Simulation summary

With r2SCAN, we obtain for the (110) surface of SiO2 (C2221) (4.4 Å film) an electron affinity (EA) of 2.36 eV. As measured, SiO2 (amorphous) has an electron affinity of 0.9 eV (298 K).